DFT (PBEsol) run on cubic CaSO₄ (110) (space group F4̄3m), 12.0 Å thick finished: surface energy per unit area = 0.2 J m-2
PBEsol+D3 run on KNO₃ phase IV (010) (space group Pnma), 5.3 Å thick finished: surface energy per unit area = 0.4 J m-2
PET-OMAD-S (machine-learned potential) run on gamma-CuTi (101), 16.6 Å thick finished: surface energy per unit area = 2.3 J m-2
PET-OMAD-S (machine-learned potential) run on monoclinic ordered Ge₀.₅Si₀.₅O₂ (001) (space group P2/c), 4.7 Å thick finished: surface energy per unit area = 0.8 J m-2
PET-OMAD-S (machine-learned potential) run on tetragonal Ti₄CN (100) (space group I4̄m2), 6.2 Å thick finished: surface energy per unit area = 1.9 J m-2
DFT (r2SCAN) run on rutile VO₂ (100), 11.3 Å thick (remark: doubtful: it includes the strain energy of another functional's geometry) finished: surface energy per unit area = 0.7 J m-2
PET-OMat-S (machine-learned potential) run on monoclinic Al₅In₂ (100) (space group C2/m), 4.5 Å thick finished: surface energy per unit area = 0.8 J m-2
r²SCAN+D4 run on LiAg2Cd (space group Fm-3m), (110) surface, 4.6 Å film (remark: doubtful: it includes the strain energy of another functional's geometry) finished: surface energy per unit area = 0.9 J m-2
PW91 run on Nb2O5 (space group Pmmn), (010) surface, 12.9 Å film (remark: doubtful: it includes the strain energy of another functional's geometry) finished: surface energy per unit area = 0.6 J m-2
DFT (PBEsol) run on TiTaSi4 (space group Amm2), (010) surface, 7.1 Å film finished: surface energy per unit area = 2.0 J m-2
DFT (r2SCAN) run on orthorhombic PtGe₂ (010) (space group Pnnm), 12.4 Å thick (remark: doubtful: it includes the strain energy of another functional's geometry) finished: surface energy per unit area = 1.2 J m-2
DFT (PBEsol) run on C54 TiSi₂ (001), 17.0 Å thick finished: surface energy per unit area = 2.1 J m-2
PBEsol+D3(BJ) run on tetragonal GaMgN (100) (space group P4/nmm), 7.9 Å thick (remark: doubtful: it includes the strain energy of another functional's geometry) finished: surface energy per unit area = 2.0 J m-2
DFT (PBEsol) run on rhombohedral GaLiSe₂ (112̄0) (space group R3m), 4.1 Å thick (remark: doubtful: it includes the strain energy of another functional's geometry) finished: surface energy per unit area = 0.2 J m-2
PET-MAD-S 1.6 (machine-learned potential) run on hexagonal Pb₂W (0001) (space group P6₂22), 7.6 Å thick finished: surface energy per unit area = 0.6 J m-2
PW91 run on WC-type CrC (112̄0) (space group P6̄m2), 4.0 Å thick (remark: doubtful: it includes the strain energy of another functional's geometry) finished: surface energy per unit area = 3.5 J m-2
WC run on orthorhombic NiSi (100) (space group Pnma), 7.7 Å thick (remark: doubtful: it includes the strain energy of another functional's geometry) finished: surface energy per unit area = 2.4 J m-2
DFT (r2SCAN) run on MnP-type RuAs (001), 12.7 Å thick finished: surface energy per unit area = 1.5 J m-2
r²SCAN+D3(BJ) run on rhombohedral KSbO₃ (101̄1) (space group R3̄), 4.5 Å thick (remark: doubtful: it includes the strain energy of another functional's geometry) finished: surface energy per unit area = 0.8 J m-2
DFT (PBE) run on tetragonal HgNa₂O₂ (100) (space group I4/mmm), 6.9 Å thick finished: surface energy per unit area = 0.5 J m-2
DFT (PBE) run on ilmenite-type TiZnO₃ (0001), 9.4 Å thick finished: surface energy per unit area = 0.5 J m-2
PET-OMat-S (machine-learned potential) run on hexagonal TlMo₃Te₃ (0001) (space group P6₃/m), 11.4 Å thick finished: surface energy per unit area = 0.7 J m-2
DFT (r2SCAN) run on monoclinic ordered Hf₀.₅Ti₀.₅GeSi (100) (space group C2), 4.4 Å thick (remark: doubtful: it includes the strain energy of another functional's geometry) finished: surface energy per unit area = 1.3 J m-2
MACE-MPA-0 (machine-learned potential) run on orthorhombic PbZr₂Si (100) (space group Pmn2₁), 6.0 Å thick finished: surface energy per unit area = 1.3 J m-2